B3LYP-D4/C-PCM run on intermediate of acidic H3O⁺ hydrolysis breaking the In–P bond of the InP model cluster In(OH)2(H2O)-PH2 in water, 2 further explicit waters, etchant at 1 mol/L, hydrolysis; at this point: with the bond whole and no new group other than water on the metal finished: d(In–P) for the bond to the leaving group = 2.704 Å